First-principles data

[DFT (r2SCAN)] Y6NiGa3Ge2 in P21/m: incompressibility = 77 GPa
[DFT-PBEsol] ScNbSi in Pnma: shear elastic modulus = 49 GPa, E = 129 GPa
[DFT (r2SCAN)] Ti9O4N7 in P-3m1: incompressibility = 105 GPa
[r²SCAN+rVV10] HfTe4 in P4/nbm: theoretical VBM–CBM gap = 0.00 eV
[DFT (r2SCAN)] Sr12Ga4Al10O32Te in I-4: shear elastic modulus = 49 GPa, E = 124 GPa
[DFT (r2SCAN)] LaRuInH2 in P63/mmc: ΔE_f = -0.48 eV/atom
[DFT-PBEsol] K3Co2TaN4 in P-1: shear elastic modulus = 16 GPa, E = 43 GPa
[DFT (r2SCAN)] chalcopyrite CaGeN2: high-frequency dielectric constant ε_∞ (r2SCAN) = 5.19
[evGW0] Ge5Si3 in P-43m: theoretical VBM–CBM gap = 1.19 eV
[DFT (r2SCAN)] palladium sesquioxide (Pd2O3) in Cmmm: maximum magnetic moment on an individual atom = 0.56 Bohr magnetons, saturation magnetic polarisation J_s = 0.01 T, spin polarization ratio at the Fermi energy (absolute value) = 12 %, energetic preference for ferromagnetism over the lowest-lying alternative ordering = -12.8 meV per magnetic atom
[r²SCAN+rVV10] Y2AlO4I in Pbcm: shear elastic modulus = 62 GPa, E = 159 GPa
[DFT (r2SCAN)] Sc2ZrGa in P4/mmm: V/N = 21.0 Å³/atom